PoGa₂S₄ (I4/m, No. 87), +3.6% (001) biaxial strain, out-of-plane dimension fixed by r²SCAN -> energy relative to the unstrained cell 7.117 meV/atom, mean in-plane stress, positive in tension 1.161 GPa
CaO (P6₃/mmc, No. 194), biaxially strained by -0.75% in the (0001) plane by PBEsol -> energy relative to the unstrained cell 1.319 meV/atom, mean in-plane stress, positive in tension -2.111 GPa
thortveitite-type Sc₂Ge₂O₇, biaxially strained by +0.75% in the (100) plane by PBEsol -> energy relative to the unstrained cell 0.764 meV/atom, mean in-plane stress, positive in tension 1.311 GPa
LiZnPO4 (I-4), +1% uniaxial strain along [100] by MACE-MPA-0 (machine-learned potential) -> energy relative to the unstrained cell 0.241 meV/atom, uniaxial stress, positive in tension 0.632 GPa
Pt2Cu5Ni (I4/mmm), -1% biaxial strain in the (100) plane by PET-OMAD-S (machine-learned potential) -> energy relative to the unstrained cell 2.288 meV/atom, mean in-plane stress, positive in tension -3.006 GPa
ordered Sr₀.₅Ca₀.₅I₂ (P2/m, No. 10), biaxially strained by -2% in the (100) plane by rVV10 -> energy relative to the unstrained cell 3.315 meV/atom, mean in-plane stress, positive in tension -0.643 GPa
SnHgCu₂S₄ (I4̄2m, No. 121), -2.4% strain applied along the [100] axis by optPBE-vdW -> energy relative to the unstrained cell 1.426 meV/atom, uniaxial stress, positive in tension -0.803 GPa
Pd₄PtNiMg₆ (I4/mmm, No. 139), +1.6% strain applied along the [001] axis by MACE-MPA-0 (machine-learned potential) (remark: doubtful: it relaxed to a cell whose proportions differ from the given one's by over 8%) -> energy relative to the unstrained cell 0.399 meV/atom, uniaxial stress, positive in tension 0.480 GPa
HgCN₂ (P2₁/c, No. 14), biaxially strained by -3% in the (010) plane by r²SCAN+rVV10 -> energy relative to the unstrained cell 6.630 meV/atom, mean in-plane stress, positive in tension -2.485 GPa
ordered Cd₀.₆₂₅Hg₀.₃₇₅S (P3m1, No. 156), biaxially strained by -3% in the (0001) plane by r²SCAN -> energy relative to the unstrained cell 13.33 meV/atom, mean in-plane stress, positive in tension -2.789 GPa
CdRb₂F₄ (I4/mmm, No. 139), biaxially strained by -0.8% in the (001) plane by SevenNet-0 (machine-learned potential) -> energy relative to the unstrained cell 0.599 meV/atom, mean in-plane stress, positive in tension -0.608 GPa
Ga₃Nb (I4/mmm, No. 139), +0.8% strain applied along the [001] axis by PBEsol -> energy relative to the unstrained cell 0.785 meV/atom, uniaxial stress, positive in tension 2.010 GPa
ordered ZnS₀.₅Se₀.₅ (R3m, No. 160), +2% (0001) biaxial strain, out-of-plane dimension fixed by Stillinger-Weber (force field) -> energy relative to the unstrained cell 9.453 meV/atom, mean in-plane stress, positive in tension 3.391 GPa
ordered CdS₀.₅Se₀.₂₅Te₀.₂₅ (R3m, No. 160), +0.75% strain applied along the [11̄00] axis by PBEsol -> energy relative to the unstrained cell 0.198 meV/atom, uniaxial stress, positive in tension 0.321 GPa
TaAs (I41md), +1.5% shear strain between [001] and [110] by r²SCAN -> energy relative to the unstrained cell 1.075 meV/atom, shear stress 1.296 GPa
Pd₃Nb₂ (Immm, No. 71), +1.5% strain applied along the [010] axis by MACE-MPA-0 (machine-learned potential) -> energy relative to the unstrained cell 1.681 meV/atom, uniaxial stress, positive in tension 2.270 GPa